Calculated properties

PET-OMAD-S+D3(BJ) (machine-learned potential) gives LaAlSb$_{2}$S$_{6}$ (R3m) a ΔE$_{f}$ of -0.90 eV/atom.
r²SCAN+D3(BJ) gives SnPtS$_{4}$ (P$\bar{3}$m1) a ΔE$_{f}$ of -0.53 eV/atom.